When the dissociation of adsorbed CpH into adsorbed Cp and H on Ir(211) is calculated with optB88-vdW//rev-vdW-DF2 (remark: the same calculation in rev-vdW-DF2 missed its lab check), the activation barrier from the adsorbed reactant is 0.82 eV and the energy of the transition state relative to the gas-phase reactant is -2.38 eV.
We ran r2SCAN+rVV10//rev-vdW-DF2 on the dissociation of adsorbed CH3CCHC into adsorbed CH2CCHC and H on the Co/Si-terminated CoSi2(110) surface (remark: the same calculation in rev-vdW-DF2 missed its lab check) and found that its activation barrier from the adsorbed reactant is 0.39 eV.
We ran rev-vdW-DF2 on the reaction CCN* → C2* + N* on Co/Si-terminated CoSi(100) (remark: this method missed its lab check) and found that its activation barrier from the adsorbed reactant is 1.36 eV.
We ran optB88-vdW//rev-vdW-DF2 on the reaction Cu(acac)2* → Cu(acac)* + acac* on Al-terminated θ-CuAl2(001) precovered with 3.8 CH3 per nm² (1.83 nm² cell, acac: acetylacetonate) (remark: the same calculation in rev-vdW-DF2 missed its lab check on clean surfaces' barriers; the surface itself rearranges; it may split as it lands; the barrier may be far too high, as the path may not begin at the reactant's lowest pose; the layer rearranges into a higher form than its reference, and a lower one may exist; the search may have missed a lower arrangement of the layer; an earlier saddle may be higher) and found that its activation barrier from the adsorbed reactant is 0.46 eV.
When the reaction MoH(Cp)* → Mo(Cp)* + H* on Mo/N-terminated β-Mo2N(001) is calculated with RPBE//rev-vdW-DF2, the activation barrier from the adsorbed reactant is 0.36 eV.
We ran RPBE//rev-vdW-DF2 on breakdown of SiH3CH2CHCH2 already adsorbed on Ni/Si-terminated NiSi(111) into CH2CHCH2* and SiH3* (remark: a much lower path may exist) and found that its activation barrier from the adsorbed reactant is 1.53 eV and its energy of the transition state relative to the gas-phase reactant is 0.79 eV.
When CH3CH(CH3)OH* dissociation to CH3CH(CH3)O* + H* at the (111) surface of nickel is calculated with RPBE//rev-vdW-DF2, the activation barrier from the adsorbed reactant is 1.07 eV and the energy of the transition state relative to the gas-phase reactant is 1.15 eV.
When the surface step cyclo[CH(SiCl)CHCHCHCH]* → cyclo[CH(Si)CHCHCHCH]* + Cl* on the Ru/Si-terminated CsCl-type RuSi(110) surface is calculated with RPBE//rev-vdW-DF2, the activation barrier from the adsorbed reactant is 1.12 eV.
We ran optB88-vdW//rev-vdW-DF2 on CuO(acac)* → Cu(acac)* + O* on the Cu(111) surface (acac: acetylacetonate) (remark: the same calculation in rev-vdW-DF2 missed its lab check; the saddle has no imaginary mode on a rigid slab) and found that its activation barrier from the adsorbed reactant is 0.43 eV.
We ran rev-vdW-DF2 on the dissociation of adsorbed Al(CH3)ClF into adsorbed Al(CH3)F and Cl on the Al/Rh-terminated RhAl(110) surface (remark: this method missed its lab check) and found that its activation barrier from the adsorbed reactant is 0.18 eV and its energy of the transition state relative to the gas-phase reactant is -1.71 eV.
When the elementary step Ru(C2H5)F4* + * → RuF4* + C2H5* on Al-terminated RuAl(100) is calculated with r2SCAN+rVV10//rev-vdW-DF2 (remark: the same calculation in rev-vdW-DF2 missed its lab check; only an estimate, as no saddle converged), the activation barrier from the adsorbed reactant is 1.61 eV.
We ran RPBE//rev-vdW-DF2 on CH3OH* dissociation to CH2OH* + H* at the (0001) surface of cobalt and found that its activation barrier from the adsorbed reactant is 1.14 eV and its energy of the transition state relative to the gas-phase reactant is 1.14 eV.
When COH* dissociation to CO* + H* at the (321) surface of molybdenum is calculated with r2SCAN+rVV10//rev-vdW-DF2 (remark: the same calculation in rev-vdW-DF2 missed its lab check), the activation barrier from the adsorbed reactant is 0.54 eV.
When the reaction Ti(cyclo[CCHCHCHCH])* → Ti* + cyclo[CCHCHCHCH]* on Si-terminated C54-TiSi2(111) precovered with 2.2 Ti(Cp) per nm² (1.82 nm² cell) is calculated with rev-vdW-DF2 (remark: this method missed its lab check on clean surfaces' barriers; only an estimate, as no saddle converged), the activation barrier from the adsorbed reactant is 2.06 eV.
We ran RPBE//rev-vdW-DF2 on the formation of surface-bound ethylcyclopentadienyl and SiH3 from adsorbed cyclo[C(CH2CH3)(SiH3)CHCHCHCH] on the Si termination of NiSi2(111) (remark: the reactant is unbound in this method, so this means little) and found that its activation barrier from the adsorbed reactant is 0.70 eV.
When the reaction RuH(PF2)2(PF3)* → Ru(PF2)2(PF3)* + H* on Ru(0001) is calculated with rev-vdW-DF2 (remark: this method missed its lab check), the activation barrier from the adsorbed reactant is 0.19 eV.
We ran optB88-vdW//rev-vdW-DF2 on the reaction Rh(acac)(CO)2* → Rh(CO)2* + acac* on Rh(111) precovered with 3.8 NH per nm² (1.57 nm² cell, acac: acetylacetonate) (remark: the same calculation in rev-vdW-DF2 missed its lab check on clean surfaces' barriers) and found that its activation barrier from the adsorbed reactant is 0.99 eV, its energy of the transition state relative to the gas-phase reactant is -1.92 eV and its energy of the transition state less that on the clean surface, both relative to the gas is 0.37 eV.
We ran optB88-vdW//rev-vdW-DF2 on the reaction SiBr* → Br* + Si* on Si-terminated hexagonal MoSi2(10-11) (remark: the same calculation in rev-vdW-DF2 missed its lab check) and found that its activation barrier from the adsorbed reactant is 0.54 eV.
We ran r2SCAN+rVV10//rev-vdW-DF2 on breakdown of Al(CH2CHCH2)I2 already adsorbed on Al/Co-terminated CoAl(110) into AlI2* and CH2CHCH2* (remark: the same calculation in rev-vdW-DF2 missed its lab check; an adsorbate has partly split; close to its periodic image, so may depend on the cell's size; only an estimate, as no saddle converged; the slab's lower magnetic state isn't used) and found that its activation barrier from the adsorbed reactant is 0.85 eV.
When SiBr2Cl2(a) → SiBrCl2(a) + Br(a) on the Si-terminated (10-12) face of TaSi2 is calculated with rev-vdW-DF2 (remark: this method missed its lab check), the activation barrier from the adsorbed reactant is 0.36 eV and the energy of the transition state relative to the gas-phase reactant is -0.12 eV.
When the dissociation of adsorbed AlH(CH3)F into adsorbed AlH(CH3) and F on the Al/Ir-terminated IrAl(110) surface is calculated with r2SCAN+rVV10//rev-vdW-DF2 (remark: the same calculation in rev-vdW-DF2 missed its lab check; a bond is so stretched that an adsorbate may be little more than its pieces; the saddle has no imaginary mode on a rigid slab), the activation barrier from the adsorbed reactant is 1.08 eV.
We ran rev-vdW-DF2 on the reaction SiHN(C(CH3)(NCH3))(CH3)* → SiN(C(CH3)(NCH3))(CH3)* + H* on Ni-terminated δ-Ni2Si(100) (axes b < a < c) (remark: this method missed its lab check; the surface itself rearranges) and found that its activation barrier from the adsorbed reactant is 0.12 eV.
When hydrogen transfer from adsorbed SiH2I2 to the Si-terminated TiSi(210) surface (b < c < a setting) to form adsorbed SiHI2 is calculated with optB88-vdW//rev-vdW-DF2 (remark: the same calculation in rev-vdW-DF2 missed its lab check; it probably has a faster way to split), the activation barrier from the adsorbed reactant is 0.31 eV and the energy of the transition state relative to the gas-phase reactant is -1.70 eV.
When the reaction Al(N(CH3)2)(acac)* → Al(acac)* + N(CH3)2* on Al/Sc-terminated Al3Sc(111) (acac: acetylacetonate) is calculated with RPBE//rev-vdW-DF2, the activation barrier from the adsorbed reactant is 0.97 eV.